Calculated properties

Calculations on the etch step (*N)2(*NH)Si(OH) + H2O(g) + H2O(g) → (*N)(*NH)Si(OH)2 + *NH + H2O(g) (H2O breaking the Si-N back bond (to *N), with a second H2O as the proton's relay) on β-Si3N4(0001) with 6.0 NH2 and 6.0 NH per nm² (1.50 nm² cell) with HSE06-D3(BJ)//r2SCAN+rVV10 with a CCSD(T) cluster correction (remark: r2SCAN+rVV10 missed its lab check on barriers; a lower path may exist) yield an activation energy from the adsorbed state of 2.18 eV, a transition-state energy relative to the separated reactants of 1.22 eV, a reverse activation energy relative to the adsorbed products of 0.52 eV and an overall Ea (max. rise from any state to a later one, incl. desorption) of 2.18 eV. With DFT (PBEsol), we obtain for the band of the O-H stretch of OH bonded to Hf (the higher in wavenumber of 2 such; one mode per cell) at the reacting site after the step Hf-O-H* + SiMe3(NMe2) → Hf-O-SiMe3* + HNMe2 (earlier: HfCl4 binds at O-H and loses Cl as HCl, then H2O replaces the grafted group's Cl with OH, releasing HCl (three times)) on hydroxylated (101) face of α-cristobalite SiO2 with 4.9 OH nm⁻² present as single silanols (A_cell = 1.6 nm²) (remark: another conformer than in r2SCAN+rVV10; the product may have lower forms) an average length of the stretching bonds of 0.969 Å. With PBE0-D3(BJ) on r2SCAN+rVV10 geometries, we obtain for the reaction Si-O + H2S → Si-SH + H-O of one molecule with one Si-O bond in borophosphosilicate glass with a 3:2:14 molar ratio of boron to phosphorus to silicon (model composition Si28B6P4O75) (one representative site, d(Si–O) = 1.62 Å, ∠Si–O–Si = 143°, attacked Si bound to 4 O, leaving O to 2 Si) (remark: the same calculation in r2SCAN+rVV10 missed its lab check on reaction energies; the glass is a bond-switching model) an overall reaction energy from the free gas molecule and guest-free glass to the product (negative if downhill) of 1.58 eV. With RPBE//rev-vdW-DF2, we obtain for H2 on the hfac-covered Rh(111) surface (1.9 hfac nm⁻²) (1.57 nm² cell, hfac: hexafluoroacetylacetonate) (remark: the same calculation in rev-vdW-DF2 missed its lab check on clean surfaces) a ΔE_ads (negative for stable adsorption) of -0.03 eV. With r2SCAN on HSE06 geometries, we obtain for a gallium substitutional on titanium neighboring a gallium substitutional on titanium (Ga_{Ti}–Ga_{Ti}) in rutile TiO2 (q = -1, S = 1/2, approximately C2 symmetry) (remark: this charge is never the stable one) a sum of Ga atomic spin populations of -0.01 electrons, a sum of O atomic spin populations of 1.07 electrons and a sum of Ti atomic spin populations of -0.06 electrons. Calculations on a magnesium substitutional on boron neighboring a magnesium substitutional on boron (Mg_{B}–Mg_{B}) in c-BN (charge 0, spin 1, about C2v symmetry, nucleus: N with 3 B at 1.50 to 1.51 Å and 1 Mg at 1.81 Å, 3.05 Å from the atom with the most spin, mean of 4 alike) with DD-PBE0 on HSE06 geometries (remark: probably depends on the cell's size) yield an a_iso(¹⁴N) of 1.63 MHz, a ¹⁴N anisotropic hyperfine constant b (A∥ = a + 2b) of 2.24 MHz, a ¹⁴N nuclear quadrupole coupling constant of -2.54 MHz and an integrated spin magnetization in the atom's Voronoi volume of 0.080 electrons. Calculations on fluorine hopping between interstitial positions in hexagonal tantalum aluminum carbide (Ta2AlC) (space group P63/mmc) with PBEsol on rescaled r2SCAN geometries (remark: not checked against measurements) yield a migration energy Em within the (001) plane excluding ZPE of 1.46 eV and a ZPE-corrected (001) in-plane migration barrier (ZPE from r2SCAN) of 1.46 eV. Calculations on the reaction MoO2I2(g) + SiHCl3(g) → MoO2(SiCl3)I(g) + HI(g) with transition-state theory with Eckart tunneling on r2SCAN-D4//ωB97X-D3(BJ) (remark: not checked against measurements) yield a log10 of the bimolecular rate constant in cm³/(molecule·s) at 100 °C (high-pressure limit) of -37.6, a log10 of the bimolecular rate constant in cm³/(molecule·s) at 200 °C (high-pressure limit) of -32.8, a log10 of the bimolecular rate constant in cm³/(molecule·s) at 300 °C (high-pressure limit) of -29.6 and a log10 of the bimolecular rate constant in cm³/(molecule·s) at 400 °C (high-pressure limit) of -27.3. With ωB97X-D3(BJ), we obtain for Mo(C6H6)(CO)2 + HCl → MoH(C6H6)Cl(CO)2 (gas phase, oxidative addition) (remark: the path may end in a higher isomer of the product) a 298 K reaction entropy at 1 bar of -141.4 J/(mol K) and a ZPE correction to ΔH_rxn of 8.4 kJ mol⁻¹. Calculations on Zn-doped Σ13 (510)[001] symmetric tilt grain boundary in fcc Cu (1 solute atom per 0.98 nm²) with RPBE (remark: the same calculation in r2SCAN missed its lab check) yield a lowest segregation energy, referenced to a substitutional site in bulk Cu (negative values favour segregation) of -0.20 eV. Calculations on a Ga atom (bonded to 4 O; 3.34 Å from the defect) at interstitial H (charge -1; as a hydroxyl; nearest metals Ga at 2.4 Å, Ga at 2.6 Å, Zn at 2.6 Å, Zn at 2.8 Å and Zn at 3.0 Å) in amorphous Ga-Zn oxide (Ga:Zn = 1:2) with r2SCAN meta-GGA (remark: not checked against measurements; a learned potential made the glass; metals trap two of the electrons, and in HSE06 such forms are almost never as stable as charge +1; without the cell's charged background, about 0.2 eV higher per unit of positive charge; with the core hole its sign may differ) yield an initial-state Ga 1s core-level binding energy shift relative to the Ga average in the defect-free film of 0.13 eV and a Ga 1s BE shift (initial state only, same atom, defective minus pristine) of -0.35 eV. Calculations on interstitial B in amorphous Cu50Ta50 (inserted into the largest voids, then relaxed, average over sites) with r2SCAN meta-GGA (remark: a learned potential made the glass) yield a Bader effective charge of B at its stable site, positive for electron loss of -0.96 e, a QTAIM atomic volume of B at the equilibrium position of 10.1 Å^3, a magnetic moment of B at its equilibrium site of 0 μB and a nearest-neighbour distance from B at its equilibrium position of 2.04 Å. With PBEsol on HSE06 geometries, we obtain for Cr on La's site in hexagonal La2O3 (space group P-3m1) (charge +1, spin 1, about C3v symmetry, nucleus: Cr with 4 O at 1.77 to 1.82 Å, part of the defect and with the most spin) an integrated spin magnetization in the atom's Voronoi volume of 1.766 electrons. Calculations on a surface O atom (bonded to 2 Zr, and to Ti of the adsorbate; 0.1 Å above the adsorbate-free surface's top heavy atom) beside reacted Ti(OiPr)4 (split into C9H21O3Ti (on O and Zr) and C3H7O (on Zr)) on bare monoclinic ZrO2(-111) (coverage 0.56 per nm²) with r2SCAN+rVV10 (remark: other products may be lower) yield a shortest O-Zr bond distance of 2.12 Å, a longest O–Zr bond length of 2.32 Å and an O–Ti bond length to the adsorbate of 1.84 Å. With r2SCAN meta-GGA, we obtain for beryllium diffusion by exchange with a vacancy in cubic titanium nitride (TiN) (space group Fm-3m) (Ti-site substitutional–vacancy pair, vacancy also on the Ti site) a Bader charge on Be at the saddle point of 1.72 e, a Be magnetic moment at the saddle point of 0 μB, a defect relaxation volume in the saddle-point configuration of -0.4 Å^3 and a d_min(Be-N) at the TS of 1.71 Å. Calculations on Nb(NH2)3F2 + NH3 → Nb(NH2)4F + HF (gas-phase protonolysis) with collision-limit rate theory on PBE0-D3(BJ)//ωB97X-D3(BJ) (remark: the same calculation in ωB97M-V missed its lab check on rates; no saddle was found, and the real rate may be far lower) yield a decadic logarithm of an upper limit on the reaction rate constant in cm³ per molecule per second at 100 °C in the high-pressure limit of -23.1, a decadic logarithm of an upper limit on the reaction rate constant in cm³ per molecule per second at 200 °C in the high-pressure limit of -20.2, a decadic logarithm of an upper limit on the reaction rate constant in cm³ per molecule per second at 300 °C in the high-pressure limit of -18.3 and a decadic logarithm of an upper limit on the reaction rate constant in cm³ per molecule per second at 400 °C in the high-pressure limit of -16.9.